Simulation summary

Within PBEsol, CaCoO2 [P4/mmm] is found to have a total magnetic moment per atom of 0.50 Bohr magnetons per atom.
Pb3SnS4 [P4/mmm] ((110) in-plane biaxial strain of +2.4%) was studied in optB88-vdW, where its strain energy per atom equals 12.36 meV atom⁻¹ and its mean in-plane stress σ_∥ (positive = tensile) equals 3.040 GPa.